Calculated properties

Cu3NbSe4(100) grown on Ge(100) was studied in r2SCAN+rVV10 with HSE06 band edges, where its band offset VBM(Cu3NbSe4) − VBM(Ge) equals -0.97 eV and its band offset CBM(Cu3NbSe4) − CBM(Ge) equals 0.51 eV. SrHBr(001) grown on hexagonal Si3N4(10-10) was studied in r2SCAN+rVV10 with HSE06 band edges, where its band offset VBM(SrHBr) − VBM(Si3N4) equals -0.72 eV and its band offset CBM(SrHBr) − CBM(Si3N4) equals -1.74 eV.